Computed values

With r2SCAN+rVV10, we obtain for the reaction SiH4(g) + H* → SiH3* + H2(g) (exchange with a surface group; the molecule's Si atom gives one of its own H atoms to the leaving group, and takes the surface's) at a surface Si atom on H-terminated Si(001)-(2×1) under +1.5% in-plane strain (surface supercell of 2.44 nm²) a transition-state interatomic distance of the Si–Si bond made in the reaction of 3.70 Å, a transition-state interatomic distance of the Si–H bond made in the reaction of 2.80 Å, a transition-state interatomic distance of the H–H bond made in the reaction of 1.15 Å, a TS bond length r(Si–H), shortest of 3 bonds broken in the reaction of 1.50 Å, a length of the longest of 3 scissile Si–H bonds in the TS geometry of 1.65 Å and a lower bound on the TS imaginary frequency of 1057 1/cm.